Computed values

IrLaO3 (space group No. 62)
functional: r²SCAN+rVV10
mass density: 9.98 g cm⁻³
formation energy ΔEcp relative to the most competing phases: 55 meV per atom
crystal binding energy relative to isolated atoms: 6.33 eV/atom

Hg2Zn2TeSe3 (space group C2), (100) surface
functional: r²SCAN+rVV10
surface energy per unit area: 0.41 J/m^2

Mg3Se2S (space group No. 71)
functional: r2SCAN
high-frequency dielectric constant ε∞ (r2SCAN): 5.47

Al6AsP5 (space group P31m)
functional: r²SCAN+rVV10
mass density: 2.60 g cm⁻³
formation energy ΔEcp relative to the most competing phases: 7 meV per atom
crystal binding energy relative to isolated atoms: 4.31 eV/atom